compound & case & functional & remark & instantaneous E_k of Br in the surface-normal direction at 14.9 fs [eV] & instantaneous E_k of Br in the surface-normal direction at 30.66 fs [eV] & instantaneous E_k of Br in the surface-normal direction at 45.26 fs [eV] & instantaneous E_k of Br in the surface-normal direction at 63.26 fs [eV] & instantaneous E_k of Br in the surface-normal direction at 84.26 fs [eV] & instantaneous E_k of Br in the surface-normal direction at 111.26 fs [eV] \\
\hline
rearranged form of bare monoclinic HfO2(001), then modified (O replaced by 2 Br: 0.9 per nm²) & recoil ejection of Br from the surface, kick along the outward normal to the Br atom, which has 1 Br-Hf bond to the surface and is outermost, 1.06 nm² cell at 0 K, one trajectory after a recoil of 6.005 eV & r2SCAN molecular dynamics & the fragment may still share charge with the slab where its flight was stopped & 5.31 & 4.21 & 3.38 & 2.61 & 1.99 & 1.49 \\